Computed values

HSE06+D3 gives Li₂H₆S₃O in Cm an average electron effective mass of 0.58 mₑ.
PBEsol predicts that K4Ag2SbBi in Amm2 has an average electron effective mass of 0.31 mₑ.
r²SCAN gives NbScO₄ in C2/c an average electron effective mass of 1.54 mₑ.
rev-vdW-DF2 gives Mo3WO12 in Cm (remark: doubtful) an average electron effective mass of 0.84 mₑ.
HSE06 predicts that MnCa₂Br₆ in C2/m (remark: doubtful) has an average electron effective mass of 1.23 mₑ.
LDA predicts that a sheet of GaS in C2/m (3 layers) has an average electron effective mass of 0.26 mₑ.
PBEsol predicts that AgK₂Fr₃Sb₂ in R-3m has an average electron effective mass of 0.13 mₑ.
HSE06 predicts that SiSb₂Te₄ in R-3m has an average electron effective mass of 0.09 mₑ.
PBEsol predicts that CrSrO₄ in Imma has an average electron effective mass of 2.20 mₑ.
HSE06+D3(BJ) gives an ultrathin sheet of AgC₄N₃ in Ima2 (1 layer) an average electron effective mass of 2.50 mₑ.
r²SCAN predicts that Zn₈Mg₂Se₂Te₅S₃ in Pm has an average electron effective mass of 0.16 mₑ.
PBEsol predicts that TiRb₂Br₂Cl₄ in I4/mmm (remark: doubtful) has an average electron effective mass of 1.95 mₑ.